First-principles data

[DFT-PBEsol] SbTe4 [#124], +2.4% biaxial strain parallel to (001): (001) out-of-plane strain = -2.341 %
[DFT-PBEsol] tetragonal O3PbTi, -3% biaxial strain parallel to (001): (001) out-of-plane strain = 10.54 %
[DFT-PBEsol] calcium copper iron oxide (Ca2CuFeO4) [#123], +3.6% biaxial strain parallel to (001): (001) out-of-plane strain = -1.439 %
[DFT-PBE] ruthenium cobalt silicide (RuCo4Si10) [#139], +1% biaxial strain parallel to (001): (001) out-of-plane strain = -1.365 %
[DFT-PBEsol] Pb2ZrTiO6 [I4/m], +2.4% biaxial strain in the (001) plane: (001) out-of-plane strain = -1.677 %
[DFT-PBE] calcium scandium vanadium oxide (Ca2ScVO6) [#87], +1% biaxial strain parallel to (001): (001) out-of-plane strain = -0.638 %
[PBE+D3(BJ)] lithium formate monohydrate (LiCH3O3), -1.5% biaxial strain parallel to (001): (001) out-of-plane strain = 1.190 %
[DFT-PBEsol] Ni-Fe compound Ni3Fe [#139], +1.2% biaxial strain parallel to (001): (001) out-of-plane strain = -1.411 %
[DFT-PBE] lead niobium zirconium oxide (Pb2NbZrO6) [#123], -1% biaxial strain parallel to (001): (001) out-of-plane strain = 0.718 %
[DFT-PBE] KLaTi2O6 [I-42m], -0.8% biaxial strain in the (001) plane: (001) out-of-plane strain = 0.647 %
[DFT (LDA)] tetragonal S2Si [#122], -1.5% biaxial strain parallel to (001): (001) out-of-plane strain = 1.823 %
[DFT-PBE] CaCu2O2 [I41/amd], +1% biaxial strain in the (001) plane (remark: doubtful): (001) out-of-plane strain = -0.656 %
[DFT (LDA)] zirconium titanium selenide (ZrTiSe4) [#119], +1.5% biaxial strain parallel to (001): (001) out-of-plane strain = -1.030 %
[DFT-PBE] GeSiTiV [#25], +3.6% biaxial strain parallel to (001): (001) out-of-plane strain = -3.728 %
[DFT-PBE] δ′-NTi2, +1.5% biaxial strain parallel to (001): (001) out-of-plane strain = -0.923 %
[DFT-PBEsol] Ga2S2Te [#109], +3.6% biaxial strain parallel to (001): (001) out-of-plane strain = -1.868 %